Calculated properties

r²SCAN+rVV10 gives Ba3AlTe4Br in I4/mcm, No. 140 a calculated band gap of 2.33 eV.
DFT-r2SCAN gives HfPt5Be in P4/mmm, No. 123 an energy of formation of -0.89 eV/atom.
DFT-r2SCAN predicts that CsRh3O6 in Cm has a shear modulus of 22 GPa and a Young's modulus of 60 GPa.
r²SCAN+rVV10 predicts that Al4Ge9SiO26 in P1, No. 1 has a calculated band gap of 3.87 eV.
DFT-r2SCAN predicts that KInO2(10-14) surface in R-3m, No. 166 (remark: on (10−14), with the saddle 0.61 eV below the gas) has a barrier to splitting gaseous H2O in the try's functional of 0.00 eV.
DFT-r2SCAN gives LaPdGe2 in Cmcm a net moment of 0.00 μB/atom.
r²SCAN+rVV10 predicts that Ag4CuAl2F12 in P-1, No. 2 (remark: the magnetic order is undecided) has a net moment of 0.00 μB/atom.
DFT-r2SCAN gives TaFeB in P-62m, No. 189 a bulk modulus of 263 GPa.
DFT-r2SCAN predicts that Cs3NaAu(021) surface in Cmcm, No. 63 has an adsorption energy of H by r2SCAN of -0.26 eV, an adsorption energy of CO by r2SCAN of -0.65 eV and an adsorption energy of H less that of CO by r2SCAN of 0.39 eV.
r²SCAN+U predicts that GaTi3O8 in C2/m has an energy of formation of -2.82 eV/atom.
r²SCAN+rVV10 predicts that CuZn2InTe2Se2(11-1) surface in C2, No. 5 has a surface energy of 0.50 J/m2.
RPBE predicts that CaYNi4 in F-43m, No. 216 (compare: mixture) has a volume in RPBE of 16.01 Å³ per atom, a formation energy in RPBE of -0.285 eV per atom and a largest moment on an atom in RPBE of 0.00 μB.